Crystal & Space group & System & Method & Remark & Result & lab value \\
\hline
KLaZr$_{2}$O$_{6}$ (potassium lanthanum zirconium oxide) & P4/mmm & - & MACE-MPA-0 (machine-learned potential) & - & lowest optical-branch frequency at the BZ center (negative for an imaginary mode) -96.00 cm^-1 & - \\
TiWRuAg intermetallic & P4mm & - & PET-OMat-S (machine-learned potential) & - & lowest optical-branch frequency at the BZ center (negative for an imaginary mode) 104.5 cm^-1 & - \\
zinc difluoride & P6$_{2}$22 & - & PBEsol & - & lowest optical-branch frequency at the BZ center (negative for an imaginary mode) -41.62 cm^-1; relative permittivity ε$_{r}$ (electronic contribution, averaged over directions) 1.783; zero-frequency electronic refractive index (directional average) 1.335; extraordinary minus ordinary refractive index 0.006 & ZnF2 (rutile, P42/mnm): refractive index = 1.497 (single crystal) \\
BaAlGe (barium aluminum germanide) & P-6m2 & - & PBEsol & doubtful: the smearing may have much effect on the result & lowest optical-branch frequency at the BZ center (negative for an imaginary mode) 55.75 cm^-1 & - \\
LiBiBr4 & R-3m & - & vdW-DF-C09 & - & lowest optical-branch frequency at the BZ center (negative for an imaginary mode) 20.80 cm^-1 & - \\
SnAlAsSe & P4/mmm & - & PET-OMat-S (machine-learned potential) & - & lowest optical-branch frequency at the BZ center (negative for an imaginary mode) -48.68 cm^-1 & - \\
WMoN$_{2}$ (tungsten molybdenum nitride) & P-3m1 & - & SevenNet-l3i5 (machine-learned potential) & - & lowest optical-branch frequency at the BZ center (negative for an imaginary mode) -101.6 cm^-1 & - \\
rock-salt sodium bromide & - & +3% (001) biaxial strain & PET-OMat-S (machine-learned potential) & - & lowest optical-branch frequency at the BZ center (negative for an imaginary mode) 88.72 cm^-1 & - \\
Au3Ag3Sn2 & Pmm2 & - & MACE-MPA-0 (machine-learned potential) & - & lowest optical-branch frequency at the BZ center (negative for an imaginary mode) 34.45 cm^-1 & - \\
Sr$_{2}$TiSnO$_{6}$ (strontium titanium tin oxide) & P4/mmm & using the Ba$_{2}$TiSnO$_{6}$ cell parameters & MACE-MPA-0 (machine-learned potential) & - & lowest optical-branch frequency at the BZ center (negative for an imaginary mode) -291.9 cm^-1 & - \\
Hg$_{4}$PTe$_{2}$Br & Pmm2 & - & PET-MAD-S 1.6 (machine-learned potential) & - & lowest optical-branch frequency at the BZ center (negative for an imaginary mode) 13.36 cm^-1 & - \\
WMoO4 & P-3m1 & - & PBE+D3(BJ) & - & lowest optical-branch frequency at the BZ center (negative for an imaginary mode) 16.08 cm^-1 & - \\
SiGe & R-3m & - & SevenNet-l3i5 (machine-learned potential) & - & lowest optical-branch frequency at the BZ center (negative for an imaginary mode) 104.2 cm^-1 & - \\
LiZrNbAg intermetallic & Pmm2 & - & PBE & - & lowest optical-branch frequency at the BZ center (negative for an imaginary mode) 28.21 cm^-1 & - \\
AuNi$_{2}$ intermetallic & I4/mmm & - & PBEsol & - & lowest optical-branch frequency at the BZ center (negative for an imaginary mode) 157.8 cm^-1 & - \\
Au$_{2}$Cu$_{2}$InSb (gold copper indium antimonide) & I4mm & - & MACE-MPA-0 (machine-learned potential) & - & lowest optical-branch frequency at the BZ center (negative for an imaginary mode) 33.93 cm^-1 & - \\
cubic tungstic oxide & - & +0.5% (001) biaxial strain & PBEsol & doubtful & lowest optical-branch frequency at the BZ center (negative for an imaginary mode) -314.5 cm^-1 & - \\
ScCuOTe & Pmm2 & - & PBEsol & - & lowest optical-branch frequency at the BZ center (negative for an imaginary mode) 50.21 cm^-1 & - \\
hcp lanthanum metal & - & -1.6% (0001) biaxial strain & PBEsol & - & lowest optical-branch frequency at the BZ center (negative for an imaginary mode) 26.04 cm^-1 & - \\
Al2TaSbO8 & P2 & - & PET-OMAD-S (machine-learned potential) & - & lowest optical-branch frequency at the BZ center (negative for an imaginary mode) 142.6 cm^-1 & - \\
Pb2HgS3 & P-3m1 & - & PET-MAD-S 1.6 (machine-learned potential) & - & lowest optical-branch frequency at the BZ center (negative for an imaginary mode) -100.7 cm^-1 & - \\
Zn$_{3}$Se$_{2}$Te & P-3m1 & - & PBEsol & - & lowest optical-branch frequency at the BZ center (negative for an imaginary mode) 36.54 cm^-1 & - \\
GeHfO$_{4}$ & Cmmm & under uniaxial strain of -1.6% in the [001] direction & PBE & - & lowest optical-branch frequency at the BZ center (negative for an imaginary mode) 132.9 cm^-1 & - \\
ZnSnPBi & I2$_{1}$2$_{1}$2$_{1}$ & - & MACE-MPA-0+D3(BJ) (machine-learned potential) & doubtful: it relaxed to a cell whose proportions differ from the given one's by over 8% & lowest optical-branch frequency at the BZ center (negative for an imaginary mode) 34.31 cm^-1 & - \\